Calculated properties

| Formula | Space group | Functional | Remark | Enthalpy of mixing ΔH_mix from the Fm-3m end members MgO and BaO [meV/atom] |
|---|---|---|---|---|
| BaMgO2 | P4/mmm | HSE06 | doubtful: the cell and its end members may not have kept one structure | 663.3 |